Within MS-PBEl, calcium molybdenum manganese phosphide (CaMoMnP₂) (space group I4̄m2, No. 119) (remark: doubtful: it includes the strain energy of another functional's geometry) is found to have a heat of formation of -0.63 eV per atom.

Within r2SCAN+D3(BJ), zirconium tungsten molybdenum sulfide (ZrWMo₂S₈) (space group P6̄m2, No. 187) is found to have a heat of formation of -1.11 eV per atom.

Within r2SCAN, CaCo₂Sn₂ intermetallic (space group I4/mmm, No. 139) is found to have a heat of formation of -0.09 eV per atom.

Within r2SCAN, CaBiO3 (space group R-3) is found to have a heat of formation of -2.00 eV per atom.

Within mBEEF, Rh₃CuAl₂ intermetallic (space group P3m1, No. 156) is found to have a heat of formation of -0.49 eV per atom.

Within SevenNet-0+D3(BJ) (machine-learned potential), NaLaTi2O6 (space group R3) is found to have a heat of formation of -3.14 eV per atom.

Within r2SCAN+D3(BJ), C₂ZnN₂Se₂ (space group P2₁/c, No. 14) is found to have a heat of formation of 0.20 eV per atom.

lanthanum gold arsenide (LaAu₃As₂) (space group C2/m, No. 12) was studied in optPBE-vdW (remark: doubtful: it includes the strain energy of another functional's geometry), where its heat of formation equals -0.45 eV per atom.

Within LDA, CdPb₃Se₂Te₂ (space group R3m, No. 160) (remark: doubtful: it includes the strain energy of another functional's geometry) is found to have a heat of formation of -0.44 eV per atom.

PdAg2O (space group Cmcm) was studied in HSE06 (remark: doubtful: it includes the strain energy of another functional's geometry), where its heat of formation equals -0.13 eV per atom.

Ti₂NbAl₅ intermetallic (space group I4/mmm, No. 139) was studied in PET-OMAD-S (machine-learned potential), where its heat of formation equals -0.39 eV per atom.

Within PET-OMat-S (machine-learned potential), CrMn₂Ir intermetallic (space group Fm3̄m, No. 225) is found to have a heat of formation of -0.13 eV per atom.